Simulation summary

- Fm-3m BaF2(111) on R-3c NdAlO3(01-12), fit 3: r2SCAN+rVV10 minimum distance across the interface d_min 2.03 Å
- single-layer PtTe₂ supported on Ag(110): r2SCAN+rVV10 unrelaxed separation energy per unit area 0.961 J m⁻², height of the monolayer above the substrate surface 2.50 Å, contact work function 4.18 eV, vacuum level shift on adding the 2D layer 0.314 eV
- cubic ZnS(110)/monoclinic GdTaO₄(001) junction, coincidence cell 3: r2SCAN+rVV10 with HSE06 band edges (remark: 4f levels left out) ΔE_v (ZnS relative to GdTaO₄) 2.08 eV, ΔE_c (ZnS relative to GdTaO₄) -0.120 eV
- tetragonal ZrO₂(101) on a rhombohedral MoS₂(0001) substrate: r2SCAN+rVV10 ideal work of separation 0.355 J m⁻², minimum distance across the interface d_min 2.92 Å, interface dipole (ID) -0.000252 eV
- Lu₂Hf₂Ti₂Ga₃N₃ (Cmc2₁): DFT-r2SCAN total magnetic moment per atom 0.00 μB per atom
- P63/mmc MnAs(10-11) on P63/mmc Li3P(0001): r2SCAN+rVV10 minimum distance across the interface d_min 2.42 Å, interface dipole (ID) 1.27 eV
- ScTi3V4Mo4B8C4 (Cmmm): DFT-r2SCAN ρ 6.21 g/cc, cohesive energy per atom 6.56 eV/atom, DOS at E_F 0.465 per eV per atom
- Re(0001) on LiNbO3(11−20) (lithium niobate structure): r2SCAN+rVV10 (remark: this method failed a lab check: a work of adhesion's change between two substrates) ideal work of separation 1.65 J m⁻², W_ad (capped at 2γ_metal) 1.65 J m⁻², contact angle (CA) 119 deg
- Fd-3m ZnAl2O4(110) on P-4m2 AlGaAs2(112) [zincblende (110)]: r2SCAN+rVV10 ideal work of separation 1.47 J m⁻², minimum distance across the interface d_min 1.79 Å, interface dipole (ID) -0.397 eV
- F-43m CdTe(100) on Fm-3m BaS(100): r2SCAN+rVV10 with HSE06 band edges ΔE_v (CdTe relative to BaS) 1.26 eV, ΔE_c (CdTe relative to BaS) -0.512 eV
- trigonal Li₂ZrF₆(101̄0) on an orthorhombic P₂O₅(100) substrate: r2SCAN+rVV10 ideal work of separation 0.222 J m⁻², minimum distance across the interface d_min 2.00 Å, interface dipole (ID) 0.256 eV
- Hf₃TaN (100) surface (Pm3̄m): DFT-r2SCAN specific surface energy 1.99 J m⁻²